Calculated properties

crystal, symmetry, method, formation enthalpy [eV/atom]
Hf2AuAl3, #166, r²SCAN, -0.59